Simulation summary

compound  space group  system  functional  remark  result
intermetallic CoAl3  P-3m1, #164  -  EAM (force field)  without LO-TO splitting  top optical phonon 365 cm⁻¹
Hf2Ti5N7 (hafnium titanium nitride)  R-3m, #166  substitutional Pb on the Ti site (site 3 of 3), 20% Pb  r²SCAN  -  mean distance from the doped site to its 6 nearest neighbours 2.973 Å; change in volume per atom 14.94 %
SrMgZnGe2 (strontium magnesium zinc germanide)  I-4m2, #119  neutral Mg vacancy, 25-atom cell  GGA-PBEsol  -  density of states within about 0.4 eV of the Fermi level 0.286 states/eV per atom
Mg7CuO8 (magnesium copper oxide)  P4/mmm, #123  neutral Mg vacancy (site 2 of 4), 64-atom cell  r²SCAN  -  mean outward shift of the defect site's first shell of neighbours 0.116 Å; largest shift of a host atom 0.163 Å
scandium(III) selenide (Sc2Se3)  P21/m, #11  (010) slab, 5.7 Å film  HSE  -  electron affinity 3.85 eV
intermetallic Cr2MoAu12  I4/m, #87  -  PET-OMat-S (machine-learned potential)  -  elastic constant C44 51.88 GPa; highest zone-centre vibration of the computed cell 180.0 cm⁻¹; energy of mixing from CrAu4 and MoAu4 in the I4/m structure -7.234 meV/atom; Poisson's ratio (Hill average) 0.344; longitudinal speed of sound in a polycrystal 2.995 km/s; transverse speed of sound in a polycrystal 1.459 km/s
(100)-oriented MgAg2SiS4 surface  I-42m, #121  8.2 Å film  GGA-PBEsol  -  ionization potential 5.72 eV
BiSbSTe2  P1, #1  neutral Sb vacancy (6-fold site), 30-atom cell  HSEsol  -  theoretical gap between filled and empty levels 0.000 eV; largest spin moment on one atom 0.202 μB
Ga6N3As2Sb  Cm, #8  substitutional Fe on the Ga site (site 4 of 6), 1 in 18  r²SCAN  -  substitution energy 0.16 eV
(110)-oriented intermetallic Mg4ZnGa surface  P4/mmm, #123  6.9 Å film  r2SCAN+rVV10  -  work function 3.94 eV
ZrTi2GeO8  C222, #21  -  LDA  -  theoretical widest gap near the Fermi level 2.322 eV; theoretical gap between filled and empty levels 2.322 eV
VNiGe (vanadium nickel germanide)  Pnma, #62  (010) slab, 7.2 Å film  r²SCAN  doubtful  surface energy 1.95 J/m²
PbCd2HgSe4 (lead cadmium mercury selenide)  I-42m, #121  -  HSE  -  energy of formation -0.53 eV per atom
Ca2TiRh4As3 (calcium titanium rhodium arsenide)  P-4m2, #115  -  rev-vdW-DF2  -  density of states within about 0.4 eV of the Fermi level 0.607 states/eV per atom
La2Cd2PSbO2  P4mm, #99  substitutional S on the O site, 1 in 8  LDA  doubtful: it includes the strain energy of another functional's geometry  substitution energy 3.87 eV
(100)-oriented intermetallic TiPtNiZn surface  I-4m2, #119  5.7 Å film  WC  -  work function 4.08 eV
B2 VRu  Pm-3m  -  r2SCAN+SOC  -  density of states within about 0.4 eV of the Fermi level 1.564 states/eV per atom
Cu3AsSe4  I-42m, #121  -  BLYP  -  density of states within about 0.4 eV of the Fermi level 0.398 states/eV per atom
Mg2Al2S2Se3  P-3m1, #164  -  HISS  -  theoretical smallest direct gap 2.924 eV
TaMoS3Te  P2/m, #10  -  HSE  doubtful: it includes the strain energy of another functional's geometry  energy of formation -0.86 eV per atom
intermetallic AuInBi  P3m1, #156  -  HSE  -  theoretical band gap 0.00 eV
PdTl2F6 (palladium thallium fluoride)  P-3m1, #164  (10-11) slab, 10.4 Å film  GGA-PBEsol  -  theoretical smallest direct gap 1.658 eV
(100)-oriented intermetallic TiNi5Cu2 surface  I4/mmm, #139  5.4 Å film  MACE-MPA-0 (machine-learned potential)  -  surface energy 2.03 J/m²
Y2RuNi3Ga4  P-4m2  neutral Ga vacancy (site 1 of 3), 30-atom cell  GGA-PBEsol  -  density of states within about 0.4 eV of the Fermi level 0.633 states/eV per atom